Simulation summary

r²SCAN run on In8Sn2O15 [C2/c] finished: formation energy = -1.73 eV per atom
r²SCAN+U run on HgNi3O2(TeO3)2 [R-3m] finished: bulk modulus = 88 GPa
r²SCAN run on Ho₂AgIn₃ [P3m1, No. 156] finished: volume = 24.4 Å³ per atom
r²SCAN run on MgCd2ZnO4 [Imma], (110) surface finished: ionization energy = 4.85 eV
r²SCAN+rVV10 run on CsGeH₃ [R3m, No. 160] finished: volume = 19.0 Å³ per atom
r²SCAN run on N-phase NaNbO₃ finished: electronic permittivity = 4.77, lowest optical vibration at Γ = 101 cm⁻¹, highest vibration at Γ, with the longitudinal shift = 916 cm⁻¹, mean frequency of the polar vibrations = 155 cm⁻¹
r²SCAN run on YHfTaO₆ [P312, No. 149], (101̄2) surface plane finished: surface energy = 1.20 J/m²
Boltzmann transport at a constant relaxation time (r²SCAN's bands fitted to HSE06's, with spin-orbit coupling) run on cubic GeTe [Fm3̄m, No. 225], temperature: 300, bands: hse06, doping: 19 finished: Seebeck coefficient with 10¹⁹ electrons per cm³ at 300 K from the bands alone = -220 μV/K, conductivity mass with 10¹⁹ electrons per cm³ at 300 K = 0.10 mₑ, complexity factor with 10¹⁹ electrons per cm³ at 300 K = 12.1, peak power factor with electrons at 300 K for 10 fs = 34.2 μW/(cm K²), peak power factor with electrons at 300 K for 10 fs along the best axis = 34.2 μW/(cm K²), ratio of the best axis's peak power factor with electrons at 300 K to the worst axis's at that doping = 1.0